Formula, Space group, Case, Functional, Remark, Result
scandium indium sulfide ScInS3, -, "neutral S vacancy (next to 2 In and 1 Sc) in a sheet, 20-site supercell", BLYP, doubtful, ionization energy 5.87 eV
barium strontium sulfide Ba2SrS3, "P-3m1, no. 164", "(10-10) surface plane, 15.2 Å thick", HSE06, -, γ_surf 0.94 J/m²
Sr2InSn, Fm-3m, "neutral Sn vacancy, 32-atom cell", r²SCAN, -, electronic DOS in a window of about ±0.4 eV centered on the Fermi energy 0.578 states/eV per atom
Ge10SiC, "Cm, no. 8", "neutral Ge vacancy (site 8 of 10), 36-site supercell", r²SCAN, -, average nearest-neighbor outward relaxation at the defect site -0.432 Å; maximum displacement of a host atom from its unrelaxed position 0.577 Å